{"compound": "amorphous indium-zinc oxide (1:2 In:Zn)", "system": "In atom (bonded to 6 O at 2.12 to 2.43 Å), pristine structure from quench run 7", "method": "LAK on r2SCAN geometries", "remark": "such values missed their lab check, which had only other elements; a learned potential made the glass", "¹¹⁵In NQCC (C_Q) [MHz]": 132}